DFT results

compound & case & method & remark & result \\
\hline
β-Si3N4(0001) slab carrying 6.0 OH and 6.0 NH surface groups per nm² & reaction N-H* + Hf(NMe2)4 → N-Hf(NMe2)3* + HNMe2 (Hf(NMe2)4 = tetrakis(dimethylamido)hafnium) at a full inhibitor layer of bis(dimethylamino)dimethylsilane (bound by SiMe2(NMe2)2 + H* → SiC4H12N* + C2H7N; 2.0 per nm²), lateral cell area: 1.50 nm² & r²SCAN+rVV10 & not checked against measurements; a surface atom is drawn up, over an unknown barrier; from a constrained structure, not a true saddle; other bonds change too; the slab has a lower form & TS energy relative to separated reactants 4.37 eV; activation energy from the adsorbed state 4.94 eV; inhibitor-induced shift in transition-state energy (inhibited minus uninhibited surface, each at its best site) 4.72 eV \\
amorphous Al2O3 with 7.2 OH per nm² & reaction O-H* + Mo(NtBu)2(NMe2)2 → O-Mo(NtBu)2(NMe2)* + HNMe2 (Mo(NtBu)2(NMe2)2 = bis(tert-butylimido)bis(dimethylamido)molybdenum) at a full inhibitor layer of (dimethylamino)trimethylsilane (bound by SiMe3(NMe2) + H* → SiC3H9* + C2H7N; 2.7 per nm²), 1.11 nm² cell & rev-vdW-DF2//r²SCAN+rVV10 & not checked against measurements; one patch of a glass that a learned potential made; the slab has a lower form & TS energy relative to separated reactants 2.19 eV; inhibitor-induced shift in transition-state energy (inhibited minus uninhibited surface, each at its best site) 3.08 eV; ΔE, separated reactants → adsorbed products 1.66 eV; reaction energy from the separated reactants to the separated products 1.00 eV \\
bare TiN(100) slab & reaction Mo(cht)(CO)3 → Mo(cht)(CO)2* + CO* (Mo(cht)(CO)3 = tricarbonyl(cycloheptatriene)molybdenum) at a full inhibitor layer of butanethiol (bound by BuSH → C4H9S* + ½ H2; 5.6 per nm²), less one molecule per cell,, lateral cell area: 1.78 nm² & rev-vdW-DF2//r²SCAN+rVV10 & not checked against measurements; from a constrained structure, not a true saddle; the reference layer relaxed to a lower form & TS energy relative to separated reactants 4.01 eV; activation energy from the adsorbed state 4.51 eV; inhibitor-induced shift in transition-state energy (inhibited minus uninhibited surface, each at its best site) 4.60 eV \\
OH-terminated amorphous HfO2 (6.7 OH nm⁻²) & reaction O-H* + HfCp(NMe2)3 → O-Hf(C5H5)(NMe2)2* + HNMe2 (HfCp(NMe2)3 = (cyclopentadienyl)tris(dimethylamido)hafnium) at a full inhibitor layer of trimethoxy(propyl)silane (bound by Si(nPr)(OMe)3 + H* → SiC5H13O2* + CH4O; 2.5 per nm²), lateral cell area: 1.19 nm² & ωB97M-V//r²SCAN+rVV10 & not checked against measurements; from a constrained structure, not a true saddle; one patch of a glass that a learned potential made & TS energy relative to separated reactants 3.22 eV; activation energy from the adsorbed state 4.04 eV; inhibitor-induced shift in transition-state energy (inhibited minus uninhibited surface, each at its best site) 5.03 eV \\
clean (110) surface of tungsten & reaction [C4H10O3P]H* + MoCl5 → [C4H10O3P]MoCl4* + HCl at a full inhibitor layer of butylphosphonic acid (bound by BuPO3H2 → PC4H10O3* + ½ H2; 5.4 per nm²), lateral cell area: 1.48 nm² & optB88-vdW//r²SCAN+rVV10 & not checked against measurements; from a constrained structure, not a true saddle & TS energy relative to separated reactants 0.75 eV \\
clean (110) surface of molybdenum & reaction InMe3 → InMe2* + Me* (InMe3 = trimethylindium) at a full inhibitor layer of butanethiol (bound by BuSH → C4H9S* + ½ H2; 5.9 per nm²), less one molecule per cell,, lateral cell area: 1.54 nm² & optB88-vdW//r²SCAN+rVV10 & not checked against measurements; the inhibitors move aside, over an unknown barrier; the top may be a constrained point on the way into the layer & TS energy relative to separated reactants 0.22 eV \\
bare Ru(0001) & reaction HfCp(NMe2)3 → Hf(C5H5)(NMe2)2* + NMe2* (HfCp(NMe2)3 = (cyclopentadienyl)tris(dimethylamido)hafnium) at a full inhibitor layer of benzenethiol (bound by PhSH → C6H5* + S* + ½ H2; 1.9 per nm²), 1.57 nm² cell & r²SCAN+rVV10 & not checked against measurements; from a constrained structure, not a true saddle; the inhibitors move aside, over an unknown barrier & TS energy relative to separated reactants 1.02 eV; activation energy from the adsorbed state 1.97 eV; inhibitor-induced shift in transition-state energy (inhibited minus uninhibited surface, each at its best site) 3.50 eV \\
amorphous SiO2 with 4.1 OH per nm² & reaction O-H* + MoCl5 → O-MoCl4* + HCl at a full inhibitor layer of (dimethylamino)trimethylsilane (bound by SiMe3(NMe2) + H* → SiC3H9* + C2H7N; 2.8 per nm²), less one molecule per cell,, 1.45 nm² cell & HSE06-D3(BJ)//r²SCAN+rVV10 & not checked against measurements; one patch of a glass that a learned potential made; the slab has a lower form & TS energy relative to separated reactants 0.19 eV; activation energy from the adsorbed state 1.00 eV; inhibitor-induced shift in transition-state energy (inhibited minus uninhibited surface, each at its best site) 0.70 eV; reaction energy from the separated reactants to the separated products 0.03 eV \\
porous OSG (SiCOH) network of composition Si27C18O45H54 with three Si atoms for every two methyl groups & reaction Si-O + HF → Si-F + H-O of one molecule with one Si-O bond, averaged over 3 representative bonds & r²SCAN on r²SCAN+rVV10 geometries & barely checked against measurements; the glass is a bond-switching model; probably about 0.2 eV too low, to judge by coupled cluster on molecules & TS energy (relative to the isolated molecule and bare glass) 1.02 eV; Ea (from the molecule's lowest state next to the bond) 1.39 eV \\
clean (111) surface of copper & reaction C11H19O2* + H2O → Hthd + OH* at a full inhibitor layer of 2,2,6,6-tetramethyl-3,5-heptanedione (enol) (bound by Hthd → C11H19O2* + ½ H2; 1.3 per nm²), lateral cell area: 1.48 nm² & RPBE//r²SCAN+rVV10 & r2SCAN+rVV10 missed its lab check on layers' densities and losses & TS energy relative to separated reactants -0.26 eV; ΔE, separated reactants → adsorbed products -0.35 eV; reaction energy from the separated reactants to the separated products -1.36 eV; byproduct desorption energy, E_des -1.01 eV \\
Cu native-oxide surrogate, Cu2O(100) with 5.6 bridging OH per square nanometer & reaction O-H* + MoCl5 → O-MoCl4* + HCl, lateral cell area: 1.43 nm² & r²SCAN+rVV10 & this method missed its lab check on barriers; a lower path may exist & TS energy relative to separated reactants -2.24 eV \\
clean C54-TiSi2(001) surface & reaction HfCl4 → HfCl3* + Cl* at a full inhibitor layer of ethanol (bound by EtOH → C2H5O* + H*; 5.1 per nm²), less one molecule per cell,, lateral cell area: 1.57 nm² & optB88-vdW//r²SCAN+rVV10 & not checked against measurements; from a constrained structure, not a true saddle; the inhibitors move aside, over an unknown barrier; the slab has a lower form & TS energy relative to separated reactants -0.97 eV; inhibitor-induced shift in transition-state energy (inhibited minus uninhibited surface, each at its best site) 2.24 eV \\
amorphous WO3 with 4.1 OH per nm² (a model of tungsten's native oxide) & reaction [C2H3O2]* + MoO2Cl2 → Cl* + [C2H3O2]MoO2Cl at a full inhibitor layer of acetic acid (bound by AcOH + OH* → C2H3O2* + H2O; 3.4 per nm²), less one molecule per cell,, 1.46 nm² cell & optB88-vdW//r²SCAN+rVV10 & not checked against measurements; from a constrained structure, not a true saddle; one patch of a glass that a learned potential made & TS energy relative to separated reactants 1.16 eV; activation energy from the adsorbed state 2.00 eV \\
hydroxylated monoclinic ZrO2(-111), with 4.5 bridging OH per nm² & reaction O-H* + Ru(EtCp)2 → O-Ru(EtCp)* + EtCpH (Ru(EtCp)2 = bis(ethylcyclopentadienyl)ruthenium) at a full inhibitor layer of bis(dimethylamino)dimethylsilane (bound by SiMe2(NMe2)2 + H* → SiC4H12N* + C2H7N; 2.3 per nm²), less one molecule per cell,, 1.33 nm² cell & r²SCAN+rVV10 & not checked against measurements & TS energy relative to separated reactants 1.53 eV; activation energy from the adsorbed state 2.71 eV; inhibitor-induced shift in transition-state energy (inhibited minus uninhibited surface, each at its best site) 0.75 eV; ΔE, separated reactants → adsorbed products 0.66 eV; reaction energy from the separated reactants to the separated products 0.85 eV \\
OH-terminated amorphous Ta2O5 (4.7 OH nm⁻²) & reaction [C2H3O2]H* + Ru(EtCp)2 → [C2H3O2]Ru(EtCp)* + EtCpH (Ru(EtCp)2 = bis(ethylcyclopentadienyl)ruthenium) at a full inhibitor layer of acetic acid (bound by AcOH + OH* → C2H3O2* + H2O; 3.9 per nm²), less one molecule per cell,, lateral cell area: 1.27 nm² & rev-vdW-DF2//r²SCAN+rVV10 & not checked against measurements; from a constrained structure, not a true saddle; one patch of a glass that a learned potential made; the slab has a lower form & TS energy relative to separated reactants 1.02 eV; activation energy from the adsorbed state 2.25 eV \\